DFT results

a-InGaZnO₄ at a low density of 4.75 g/cm³, O atom (bonded to 1 In and 2 Zn; 2.72 Å from the defect) at an O vacancy holding one H (charge +1; as H on metal; the missing O was bonded to 3 In; nearest metals In at 2.2 Å, In at 2.2 Å, In at 3.0 Å, Zn at 3.2 Å and In at 3.7 Å) by LAK on r2SCAN geometries (remark: such values missed their lab check; a learned potential made the glass) -> C_Q(¹⁷O) 5.82 MHz
H₂S on 2×1-reconstructed Si₀.₅Ge₀.₅(100) with both atoms of each dimer capped by one H, 0.82 intact molecules per nm² by r2SCAN+rVV10 (remark: one random arrangement of the alloy) -> shortest nonbonded S···H distance between adsorbate S and surface H 2.84 angstrom, maximum change in S–H bond length upon adsorption 0.003 angstrom
pristine C54 TiSi₂(001), intact adsorbed NMe3, areal coverage of 0.64 per square nanometer by r2SCAN on r2SCAN+rVV10 geometries (remark: the thin slab distorts; the surface is metastable, as it has a lower form) -> work function after adsorption 3.22 eV
OH-terminated amorphous TiO₂ (4.1 OH nm⁻²), reaction O-[C6H11]* + MoCl5 → O-MoCl4* + [C6H11]Cl at a full inhibitor layer of 3-hexyne (bound by hexyne + H* → C6H11*; 2.7 per nm²), less one molecule per cell,, 1.46 nm² surface unit cell by rev-vdW-DF2//r2SCAN+rVV10 (remark: not checked against measurements; one patch of a glass that a learned potential made; the separated products may be too high) -> overall energy change of reaction from isolated reactants to isolated products -0.50 eV
Si₄O₅N₂/Si(001), interstitial H (charge -1; 7.9 Å into the Si from the interface; nearest its centre are H at 0.0 Å, Si at 1.7 Å and Si at 2.4 Å) in a stack by PBEsol on HSE06 geometries (remark: atoms' shifts narrowly missed their lab check; one small model of the interface) -> initial-state Si 2p XPS shift produced by the defect at a single atomic site 1.7 Å from its center -0.46 eV, initial-state Si 2p XPS shift produced by the defect at a single atomic site 2.4 Å from its center -0.33 eV, mean initial-state Si 2p core-electron binding energy shift (ΔCEBE) induced by the defect on 2 atoms lying 2.5 Å from its centre -0.33 eV, mean initial-state Si 2p core-electron binding energy shift (ΔCEBE) induced by the defect on 2 atoms lying 2.6 Å from its centre -0.47 eV, initial-state Si 2p XPS shift produced by the defect at a single atomic site 2.7 Å from its center -0.44 eV, initial-state Si 2p XPS shift produced by the defect at a single atomic site 2.8 Å from its center -0.26 eV
a-SiOₓ (x = 1.5, Si₄₄O₆₆ model), one H2 molecule, deepest energy well in a single cell, centered 2.98 Å from the closest atom of the undisturbed matrix, with a closest contact of 2.61 Å between H and O by r2SCAN+rVV10 (remark: not checked against measurements; the glass is a bond-switching model) -> energy of solution from the gas phase (negative if energetically favourable) -0.14 eV, change in zero-point energy on dissolution 0.05 eV
calcium- and niobium-codoped wurtzite GaN, with 4.17% and 2.08% of cation sites occupied, respectively, relaxed lattice parameters and positions (zero stress), one Ga₄₅Ca₂NbN₄₈ SQS, no configurational averaging by r2SCAN+rVV10 (remark: this method missed its lab check) -> ε_∞ perpendicular to c 5.55, ε_zz^∞ (z ∥ c) 5.72
Ta_6 cluster on the clean m-HfO₂(1̄11) surface, lowest-lying isomer found, unreacted with the support by rev-vdW-DF2 (remark: the same calculation in r2SCAN+rVV10 missed its lab check) -> energy per atom above the bulk-metal reference 2.16 eV, mean adsorption energy per atom relative to free atoms (positive = exothermic) 6.10 eV, energy cost of dividing into two surface-bound clusters with 3 and 3 atoms 2.82 eV